DFT results

| crystal | space group | functional | remark | formation energy [eV per atom] |
|---|---|---|---|---|
| RbK2Cu3P2 | R-3m, No. 166 | LDA | doubtful: it includes the strain energy of another functional's geometry | -0.30 |
| AlS | I4/mmm | rSCAN | doubtful: it includes the strain energy of another functional's geometry | -0.86 |